RPBE run on Mn diffusion along the Σ5 (001) twist grain boundary in fcc Cu (remark: the same calculation in r2SCAN missed its lab check) finished: E(substitutional Mn) − E(most stable Mn state there) = 0.00 eV, E(Mn_Cu + V_Cu pair) − E(most stable Mn state there) = 0.49 eV